Computed values

reaction W(C6H6)2* → W(cyclo[CCHCHCHCHCH])(C6H6)* + H* on W(110) | harmonic transition-state theory on rev-vdW-DF2 (remark: this method missed its lab check on barriers) | log10(k_1/s⁻¹), forward step, T = 200 °C: 7.3 | log10(k_1/s⁻¹), forward step, T = 300 °C: 8.2 | log10(k_1/s⁻¹), forward step, T = 400 °C: 8.9 | log10 of the reaction probability per gas-surface collision at 300 °C: 0.0
reaction Al(iPr-amd)I2* → Al(iPr-amd)I* + I* on Al/Cu-terminated θ-CuAl2(101), iPr-amd: N,N'-diisopropylacetamidinate | harmonic transition-state theory on r2SCAN+rVV10//rev-vdW-DF2 (remark: the same calculation in rev-vdW-DF2 missed its lab check on barriers) | log10(k_1/s⁻¹), forward step, T = 200 °C: 11.6 | log10(k_1/s⁻¹), forward step, T = 300 °C: 11.8 | log10(k_1/s⁻¹), forward step, T = 400 °C: 11.9 | base-10 logarithm of the per-site reverse rate constant in s⁻¹ at 300 °C and unit coverages: 5.4 | log10 of the reaction probability per gas-surface collision at 300 °C: 0.0
the reaction HCHO* → HCO* + H* on Mo(110) precovered with 12.5 CO per nm², 1.12 nm² cell | harmonic transition-state theory on optB88-vdW//rev-vdW-DF2 (remark: the same calculation in rev-vdW-DF2 missed its lab check on clean surfaces' barriers; the barrier may be too high, as the path starts above the reactants' lowest state) | log10(k_1/s⁻¹), forward step, T = 200 °C: 7.7 | log10(k_1/s⁻¹), forward step, T = 300 °C: 8.7 | log10(k_1/s⁻¹), forward step, T = 400 °C: 9.4 | base-10 logarithm of the per-site reverse rate constant in s⁻¹ at 300 °C and unit coverages: 6.7
reaction Ni(dmap)2* → Ni(dmap)* + dmap* on Ni/Si-terminated NiSi(111) precovered with 7.8 Ni per nm², 1.54 nm² cell, dmap: 1-dimethylamino-2-propoxide | harmonic transition-state theory on rev-vdW-DF2 (remark: this method missed its lab check on clean surfaces' barriers; the barrier may be too high, as the path starts above the reactants' lowest state; DFT didn't follow the whole path; may be too fast, as any rise to the separated fragments isn't counted) | log10(k_1/s⁻¹), forward step, T = 200 °C: 9.1 | log10(k_1/s⁻¹), forward step, T = 300 °C: 9.7 | log10(k_1/s⁻¹), forward step, T = 400 °C: 10.2 | log10 of the reaction probability per gas-surface collision at 300 °C: 0.0
decomposition of surface-bound HCOOH to surface-bound COOH and H on Ir(111) with 7.8 coadsorbed CO per nm², slab area 1.03 × 10⁻¹⁴ cm² per cell | harmonic transition-state theory on optB88-vdW//rev-vdW-DF2 (remark: the same calculation in rev-vdW-DF2 missed its lab check on clean surfaces' barriers; the layer rearranges into a higher form than its reference, and a lower one may exist; the saddle is mainly another motion than the bond's breaking) | log10(k_1/s⁻¹), forward step, T = 200 °C: 4.5 | log10(k_1/s⁻¹), forward step, T = 300 °C: 5.8 | log10(k_1/s⁻¹), forward step, T = 400 °C: 6.8 | base-10 logarithm of the per-site reverse rate constant in s⁻¹ at 300 °C and unit coverages: 3.9
elementary step SiCl2CH3* → CH3* + SiCl2* on Ti5Si3(0001) with mixed Si/Ti termination | harmonic transition-state theory on RPBE//rev-vdW-DF2 (remark: the program warned about an electronic state) | log10(k_1/s⁻¹), forward step, T = 200 °C: -4.2 | log10(k_1/s⁻¹), forward step, T = 300 °C: -1.0 | log10(k_1/s⁻¹), forward step, T = 400 °C: 1.2 | base-10 logarithm of the per-site reverse rate constant in s⁻¹ at 300 °C and unit coverages: -3.5
the reaction CH3OH* + F* → CH3O* + HF* on Rh(111) precovered with 9.9 F per nm², 1.01 nm² cell | harmonic transition-state theory on r2SCAN+rVV10//rev-vdW-DF2 (remark: the same calculation in rev-vdW-DF2 missed its lab check on clean surfaces' barriers; the slab's lower magnetic state isn't used) | log10 of the forward rate coefficient in s⁻¹ per surface site at 200 °C, for unit coverages of the reactants: 4.9 | log10 of the forward rate coefficient in s⁻¹ per surface site at 300 °C, for unit coverages of the reactants: 6.4 | log10 of the forward rate coefficient in s⁻¹ per surface site at 400 °C, for unit coverages of the reactants: 7.5
dissociation of adsorbed Al(CH2CHCH2)I2 into Al(CH2CHCH2)I* and I* on Al-terminated NiAl(100) | harmonic transition-state theory on RPBE//rev-vdW-DF2 | log10(k_1/s⁻¹), forward step, T = 200 °C: 11.3 | log10(k_1/s⁻¹), forward step, T = 300 °C: 11.5 | log10(k_1/s⁻¹), forward step, T = 400 °C: 11.6 | base-10 logarithm of the per-site reverse rate constant in s⁻¹ at 300 °C and unit coverages: 9.6 | log10 of the reaction probability per gas-surface collision at 300 °C: 0.0
Ta(NH3)I5* decomposition to TaI5* and NH3* over the N-terminated (10-11) facet of epsilon-TaN | harmonic transition-state theory on r2SCAN+rVV10//rev-vdW-DF2 (remark: the same calculation in rev-vdW-DF2 missed its lab check on barriers; the path may rise further; only an estimate, as no saddle converged; a reactant or product has no intact minimum; further bonds break past the saddle) | log10(k_1/s⁻¹), forward step, T = 200 °C: 12.6 | log10(k_1/s⁻¹), forward step, T = 300 °C: 12.6 | log10(k_1/s⁻¹), forward step, T = 400 °C: 12.7
the reaction CH3OH* → CH2OH* + H* on Ru(10-15) precovered with 1.8 (EtCp) per nm², 1.69 nm² cell | harmonic transition-state theory on rev-vdW-DF2 (remark: this method missed its lab check on clean surfaces' barriers) | log10(k_1/s⁻¹), forward step, T = 200 °C: 8.0 | log10(k_1/s⁻¹), forward step, T = 300 °C: 8.8 | log10(k_1/s⁻¹), forward step, T = 400 °C: 9.5 | base-10 logarithm of the per-site reverse rate constant in s⁻¹ at 300 °C and unit coverages: 3.5
NiI* dissociation to Ni* and I* on the Al-terminated Ni2Al3(10-11) surface | harmonic transition-state theory on RPBE//rev-vdW-DF2 | log10(k_1/s⁻¹), forward step, T = 200 °C: 7.8 | log10(k_1/s⁻¹), forward step, T = 300 °C: 8.6 | log10(k_1/s⁻¹), forward step, T = 400 °C: 9.1 | base-10 logarithm of the per-site reverse rate constant in s⁻¹ at 300 °C and unit coverages: 10.6
reaction Al(CH3CH(CH2)CH3)3* → Al(CH3CH(CH2)CH3)2* + CH3CH(CH2)CH3* on Al-terminated RuAl(100) precovered with 1.2 dmbd per nm², 1.61 nm² cell, dmbd: 2,3-dimethylbutadiene | harmonic transition-state theory on optB88-vdW//rev-vdW-DF2 (remark: the same calculation in rev-vdW-DF2 missed its lab check on clean surfaces' barriers; may be too fast, as any rise to the separated fragments isn't counted) | log10(k_1/s⁻¹), forward step, T = 200 °C: -2.2 | log10(k_1/s⁻¹), forward step, T = 300 °C: 0.1 | log10(k_1/s⁻¹), forward step, T = 400 °C: 1.7
decomposition of surface-bound Si2Cl6 to surface-bound SiCl2SiCl3 and Cl on Si-terminated IrSi(011) (b < a < c) bearing an Ir precoverage of 19.1 per nm², slab area 1.57 × 10⁻¹⁴ cm² per cell | harmonic transition-state theory on rev-vdW-DF2 (remark: this method missed its lab check on clean surfaces' barriers; the surface itself rearranges; the saddle is mainly another motion than the bond's breaking; may be too fast, as any rise to the separated fragments isn't counted) | log10(k_1/s⁻¹), forward step, T = 200 °C: 10.8 | log10(k_1/s⁻¹), forward step, T = 300 °C: 11.0 | log10(k_1/s⁻¹), forward step, T = 400 °C: 11.2 | log10 of the reaction probability per gas-surface collision at 300 °C: -0.1
step BF* + H* → HF* + B* on the (111) facet of Pt | harmonic transition-state theory on rev-vdW-DF2 (remark: this method missed its lab check on barriers; the saddle is only one stage's, and another may be higher; DFT didn't follow the whole path) | log10 of the forward rate coefficient in s⁻¹ per surface site at 200 °C, for unit coverages of the reactants: -12.2 | log10 of the forward rate coefficient in s⁻¹ per surface site at 300 °C, for unit coverages of the reactants: -7.8 | log10 of the forward rate coefficient in s⁻¹ per surface site at 400 °C, for unit coverages of the reactants: -4.7 | base-10 logarithm of the per-site reverse rate constant in s⁻¹ at 300 °C and unit coverages: 10.0
the reaction NbCp2* + H* → Nb(Cp)* + CpH* on Si-terminated NbSi2(10-12) | harmonic transition-state theory on RPBE//rev-vdW-DF2 (remark: an adsorbate's ring lies on the surface, and has nearly left its metal; a lower path, on which other bonds change too, may exist; the barrier may be far too high, as the path may not begin at the reactant's lowest pose; the path's real top is probably higher; only an estimate, as no saddle converged) | log10 of the forward rate coefficient in s⁻¹ per surface site at 200 °C, for unit coverages of the reactants: 0.2 | log10 of the forward rate coefficient in s⁻¹ per surface site at 300 °C, for unit coverages of the reactants: 2.5 | log10 of the forward rate coefficient in s⁻¹ per surface site at 400 °C, for unit coverages of the reactants: 4.1
the reaction HfHCl2* → HfCl2* + H* on Hf/N-terminated HfN(100) | harmonic transition-state theory on RPBE//rev-vdW-DF2 | log10(k_1/s⁻¹), forward step, T = 200 °C: 5.5 | log10(k_1/s⁻¹), forward step, T = 300 °C: 6.9 | log10(k_1/s⁻¹), forward step, T = 400 °C: 7.8 | base-10 logarithm of the per-site reverse rate constant in s⁻¹ at 300 °C and unit coverages: 8.6
dissociation of adsorbed TaCl5 into adsorbed TaCl4 and Cl on the I-covered, Al-terminated Al3Ta(110) surface (4.3 I nm⁻²), slab area 1.4 × 10⁻¹⁴ cm² per cell | harmonic transition-state theory on optB88-vdW//rev-vdW-DF2 (remark: the same calculation in rev-vdW-DF2 missed its lab check on clean surfaces' barriers) | log10(k_1/s⁻¹), forward step, T = 200 °C: 6.9 | log10(k_1/s⁻¹), forward step, T = 300 °C: 7.9 | log10(k_1/s⁻¹), forward step, T = 400 °C: 8.6
dissociation of adsorbed MoO2Br2 into adsorbed MoOBr2 and O on the Br-covered, Si-terminated Mo3Si(110) surface (7.4 Br nm⁻²), slab area 1.35 × 10⁻¹⁴ cm² per cell | harmonic transition-state theory on r2SCAN+rVV10//rev-vdW-DF2 (remark: the same calculation in rev-vdW-DF2 missed its lab check on clean surfaces' barriers; the layer rearranges into a higher form than its reference, and a lower one may exist; no saddle, and the path may rise further; may be too fast, as any rise to the separated fragments isn't counted) | log10(k_1/s⁻¹), forward step, T = 200 °C: 5.5 | log10(k_1/s⁻¹), forward step, T = 300 °C: 6.4 | log10(k_1/s⁻¹), forward step, T = 400 °C: 7.0
decomposition of CH2OH* to CH2* + OH* on D0₂₃-structured (I4/mmm) ZrAl3(110) with Al termination | harmonic transition-state theory on rev-vdW-DF2 (remark: this method missed its lab check on barriers) | log10(k_1/s⁻¹), forward step, T = 200 °C: 6.5 | log10(k_1/s⁻¹), forward step, T = 300 °C: 7.8 | log10(k_1/s⁻¹), forward step, T = 400 °C: 8.7 | base-10 logarithm of the per-site reverse rate constant in s⁻¹ at 300 °C and unit coverages: -9.1
reaction Al(N(CH3)2)Cl2* → Al(N(CH3)2)Cl* + Cl* on Al/Cu-terminated η2-CuAl(001) (axes b < c < a) | harmonic transition-state theory on RPBE//rev-vdW-DF2 | log10(k_1/s⁻¹), forward step, T = 200 °C: 7.8 | log10(k_1/s⁻¹), forward step, T = 300 °C: 8.7 | log10(k_1/s⁻¹), forward step, T = 400 °C: 9.3 | base-10 logarithm of the per-site reverse rate constant in s⁻¹ at 300 °C and unit coverages: 8.0 | log10 of the reaction probability per gas-surface collision at 300 °C: 0.0
transfer of one hydrogen atom from SiHCl3* to the surface, leaving SiCl3*, on CoSi(100) (Co/Si-terminated, 3.4 preadsorbed CO/nm²), slab area 1.17 × 10⁻¹⁴ cm² per cell | harmonic transition-state theory on rev-vdW-DF2 (remark: this method missed its lab check on clean surfaces' barriers; an adsorbed state may be short-lived; an earlier saddle may be higher; may be too fast, as any rise to the separated fragments isn't counted) | log10(k_1/s⁻¹), forward step, T = 200 °C: 7.0 | log10(k_1/s⁻¹), forward step, T = 300 °C: 7.9 | log10(k_1/s⁻¹), forward step, T = 400 °C: 8.6
decomposition of surface-bound PtF4 to surface-bound PtF3 and F on Si-terminated PtSi(011) (b < a < c) bearing an Pt precoverage of 12.7 per nm², slab area 1.58 × 10⁻¹⁴ cm² per cell | harmonic transition-state theory on RPBE//rev-vdW-DF2 (remark: the surface itself rearranges; the layer rearranges into a lower form than its reference; an adsorbed state may be short-lived; the layer has a lower arrangement that the search missed; counts from the reactant's rearranged layer; the top may be too high, as its layer is in a higher form than the reactant's; the layer is metastable) | log10(k_1/s⁻¹), forward step, T = 200 °C: 13.0 | log10(k_1/s⁻¹), forward step, T = 300 °C: 13.1 | log10(k_1/s⁻¹), forward step, T = 400 °C: 13.1
reaction SiCH3* → CH3* + Si* on Mo/Si-terminated tetragonal MoSi2(110) | harmonic transition-state theory on optB88-vdW//rev-vdW-DF2 (remark: the same calculation in rev-vdW-DF2 missed its lab check on barriers) | log10(k_1/s⁻¹), forward step, T = 200 °C: 1.2 | log10(k_1/s⁻¹), forward step, T = 300 °C: 3.1 | log10(k_1/s⁻¹), forward step, T = 400 °C: 4.5 | base-10 logarithm of the per-site reverse rate constant in s⁻¹ at 300 °C and unit coverages: 8.0
reaction of adsorbed Mo(NH2)I2 with adsorbed H to produce adsorbed Mo(NH2)I and HI on the Mo/N-terminated (001) surface of β-Mo2N | harmonic transition-state theory on rev-vdW-DF2 (remark: this method missed its lab check on barriers; the program warned about an electronic state; no saddle, and the path may rise further) | log10 of the forward rate coefficient in s⁻¹ per surface site at 200 °C, for unit coverages of the reactants: -7.2 | log10 of the forward rate coefficient in s⁻¹ per surface site at 300 °C, for unit coverages of the reactants: -3.5 | log10 of the forward rate coefficient in s⁻¹ per surface site at 400 °C, for unit coverages of the reactants: -1.0 | base-10 logarithm of the per-site reverse rate constant in s⁻¹ at 300 °C and unit coverages: 12.1